monoclinic MgNb2O6 (P21/c, #14) by DFT (r2SCAN) -> bulk modulus K 115 GPa
cubic TiVRhAl (F-43m, #216) by DFT (r2SCAN) -> bulk modulus K 173 GPa
tetragonal V4S9Br4 (P4/nmm, #129) by r²SCAN+rVV10 -> bulk modulus K 17 GPa
RhPt4Cu3 (I4/mmm) by DFT (r2SCAN) -> bulk modulus K 230 GPa
monoclinic MgCrSi2O6 (C2/c, #15) by r²SCAN+U -> bulk modulus K 110 GPa; vs experimental value: bulk modulus = 133 GPa (clinopyroxene HP-C2/c, high-pressure phase)
tetragonal LaSc4Al5 (P4/mmm, #123) by DFT (r2SCAN) -> bulk modulus K 73 GPa
AgAl7 (R-3m) by DFT (r2SCAN) -> bulk modulus K 96 GPa
orthorhombic VRh4Ir (Cmmm, #65) by DFT (r2SCAN) -> bulk modulus K 289 GPa
monoclinic SrLaMnSbO6 (Pc, #7) by r²SCAN+U -> bulk modulus K 143 GPa
orthorhombic Y4Co3Ge8 (Pmm2, #25) by DFT (r2SCAN) -> bulk modulus K 101 GPa
monoclinic C4H8GeO8 (P21/c, #14) by r²SCAN+rVV10 -> bulk modulus K 25 GPa
TiRh3Ga2 (Cmmm) by DFT (r2SCAN) -> bulk modulus K 211 GPa
CuVS3 (Pnma) by DFT (r2SCAN) -> bulk modulus K 50 GPa
rhombohedral Mg2RhIrO6 (R3, #146) by DFT (r2SCAN) -> bulk modulus K 206 GPa
Sc5PtCu4 (P4/mmm) by DFT (r2SCAN) -> bulk modulus K 104 GPa
rhombohedral Zr6CN3 (R3, #146) by DFT (r2SCAN) -> bulk modulus K 199 GPa